tetragonal Ba₄ZnAl (space group P4/mmm, tetragonal) by WC (remark: doubtful) → density of electronic states g(E) within roughly 0.2 eV on either side of the Fermi level 0.796 states/eV per atom
tetragonal LaCo₂B₂ (space group I4/mmm, tetragonal) by DFT (PBEsol) → density of electronic states g(E) within roughly 0.2 eV on either side of the Fermi level 0.439 states/eV per atom, intraband plasma frequency ω_p (isotropic average) 3.922 eV, in-plane Drude plasma frequency 3.582 eV, unscreened plasma frequency along c 4.526 eV, directionally averaged resistivity–mean free path product 13.76 10⁻¹⁶ Ω m², ab-plane ρ × λ 15.97 10⁻¹⁶ Ω m²
orthorhombic InTiZnGa (space group Pmmm, orthorhombic) by DFT (PBEsol) → density of electronic states g(E) within roughly 0.2 eV on either side of the Fermi level 0.312 states/eV per atom, ⟨v_F⟩ 6.377 10⁵ m/s, isotropic shear modulus μ (Hill approximation) 64.93 GPa, E_VRH 161.5 GPa, intraband plasma frequency ω_p (isotropic average) 4.907 eV, directionally averaged resistivity–mean free path product 14.97 10⁻¹⁶ Ω m²
Ni3FeAl4 (space group P4/mmm) by hybrid DFT (HSE06) → density of electronic states g(E) within roughly 0.2 eV on either side of the Fermi level 0.380 states/eV per atom
tetragonal MgMoIr₂ (space group P4/mmm, tetragonal) by BLYP → density of electronic states g(E) within roughly 0.2 eV on either side of the Fermi level 0.609 states/eV per atom, ⟨v_F⟩ 5.696 10⁵ m/s
tetragonal LaRhSi (space group P4/nmm, tetragonal) by DFT (PBEsol) → density of electronic states g(E) within roughly 0.2 eV on either side of the Fermi level 0.779 states/eV per atom, isotropic shear modulus μ (Hill approximation) 38.42 GPa, E_VRH 96.12 GPa, single-crystal elastic constant C11 160.0 GPa, single-crystal elastic constant C12 69.15 GPa, single-crystal elastic constant C13 42.89 GPa
cubic Co₇Cu (space group Fm3̄m, cubic) by DFT (PBEsol) (remark: doubtful) → density of electronic states g(E) within roughly 0.2 eV on either side of the Fermi level 1.126 states/eV per atom
Nb4C2PS (space group P-6m2) by r²SCAN+SOC → density of electronic states g(E) within roughly 0.2 eV on either side of the Fermi level 0.387 states/eV per atom